- TbK₂RbCl₆ (R3, no. 146): r2SCAN density 2.66 g/cc
- Ta₃Al₂Li₃O₁₂ (R3, no. 146): r2SCAN density 6.76 g/cc, energy above the convex hull of competing phases 41 meV atom⁻¹, crystal binding energy relative to isolated atoms 6.49 eV/atom
- PtBa (Pnma, no. 62): r2SCAN density 9.35 g/cc, energy above the convex hull of competing phases 57 meV atom⁻¹, crystal binding energy relative to isolated atoms 4.70 eV/atom, electronic density of states at the Fermi level N(EF) 0.06 per eV per atom
- mercury(II) chromate (HgCrO₄) (I4₁/amd, no. 141): r²SCAN+rVV10 density 6.58 g/cc, crystal binding energy relative to isolated atoms 3.95 eV/atom [measured: HgCrO4 (P21/c): density = 6.14 g/cm³]
- Al₃WB₈ (Fmmm, no. 69): r2SCAN density 5.72 g/cc, electronic density of states at the Fermi level N(EF) 0.229 per eV per atom
- MgGaF3 (Pm-3m): rev-vdW-DF2 density 3.86 g/cc, energy above the convex hull of competing phases 81 meV atom⁻¹
- SnHfS₃ (Pnma, no. 62): r²SCAN+rVV10 density 5.52 g/cc, energy above the convex hull of competing phases -12 meV atom⁻¹, crystal binding energy relative to isolated atoms 5.18 eV/atom [measured: density = 5.578 g/cm³ (orthorhombic, calculated from X-ray cell)]
- SnZnRhSc (F4̄3m, no. 216): r2SCAN density 8.11 g/cc, energy above the convex hull of competing phases 141 meV atom⁻¹, crystal binding energy relative to isolated atoms 4.11 eV/atom, electronic density of states at the Fermi level N(EF) 0.40 per eV per atom
- PdLi₂F₄ (C2/m, no. 12): r2SCAN density 3.71 g/cc, energy above the convex hull of competing phases 24 meV atom⁻¹, crystal binding energy relative to isolated atoms 3.93 eV/atom
- NbHSe₂ (P6₃/mmc, no. 194): optB86b-vdW density 6.14 g/cc, energy above the convex hull of competing phases -52 meV atom⁻¹
- chalcopyrite copper iron disulfide: r2SCAN density 4.23 g/cc, energy above the convex hull of competing phases -82 meV atom⁻¹, crystal binding energy relative to isolated atoms 4.16 eV/atom [measured: density = 4.3 g/cm³ (chalcopyrite, specific gravity)]
- MgSn₄O₈B₂ (P4̄, no. 81): r2SCAN density 4.18 g/cc, energy above the convex hull of competing phases 171 meV atom⁻¹, crystal binding energy relative to isolated atoms 5.20 eV/atom
- AlMo₂Sc₂C₂N (P6₃/mmc, no. 194): PBEsol density 5.91 g/cc, electronic density of states at the Fermi level N(EF) 0.37 per eV per atom
- V₂ScCsO₇ (R3m, no. 160): r2SCAN density 3.25 g/cc, energy above the convex hull of competing phases -14 meV atom⁻¹, crystal binding energy relative to isolated atoms 5.97 eV/atom
- YGe3 (Cmcm): r2SCAN density 6.15 g/cc, electronic density of states at the Fermi level N(EF) 0.28 per eV per atom
- LiNaKP (P3̄m1, no. 164): r2SCAN density 1.74 g/cc, energy above the convex hull of competing phases 37 meV atom⁻¹, crystal binding energy relative to isolated atoms 2.24 eV/atom
- GaAuTe₂ (I4̄2d, no. 122): PBEsol density 7.34 g/cc, electronic density of states at the Fermi level N(EF) 0.00 per eV per atom
- potassium bromoplatinite (K₂PtBr₄) (P4/mmm, no. 123): r²SCAN+rVV10 density 4.33 g/cc, energy above the convex hull of competing phases 31 meV atom⁻¹, crystal binding energy relative to isolated atoms 3.24 eV/atom
- Ag₄₄O₁₅ (P2/m, no. 10): r2SCAN density 9.24 g/cc, energy above the convex hull of competing phases 7 meV atom⁻¹, crystal binding energy relative to isolated atoms 2.98 eV/atom, electronic density of states at the Fermi level N(EF) 0.15 per eV per atom
- HgB₂Te₄ (I4̄, no. 82): r2SCAN density 6.64 g/cc, energy above the convex hull of competing phases 205 meV atom⁻¹, crystal binding energy relative to isolated atoms 2.98 eV/atom
- TlNa₂As₅S₉ (P1, no. 1): r²SCAN+rVV10 density 3.63 g/cc, energy above the convex hull of competing phases 38 meV atom⁻¹, crystal binding energy relative to isolated atoms 3.23 eV/atom
- BaInSn (P3m1): r2SCAN density 5.77 g/cc, energy above the convex hull of competing phases 29 meV atom⁻¹, crystal binding energy relative to isolated atoms 3.24 eV/atom, electronic density of states at the Fermi level N(EF) 0.42 per eV per atom
- Bi₄Li₂NaK₂ (I4/mmm, no. 139): r²SCAN+rVV10 density 6.31 g/cc, crystal binding energy relative to isolated atoms 2.28 eV/atom, electronic density of states at the Fermi level N(EF) 0.262 per eV per atom
- PtThGe (F4̄3m, no. 216): r2SCAN density 11.80 g/cc, energy above the convex hull of competing phases 494 meV atom⁻¹, crystal binding energy relative to isolated atoms 5.86 eV/atom, electronic density of states at the Fermi level N(EF) 0.07 per eV per atom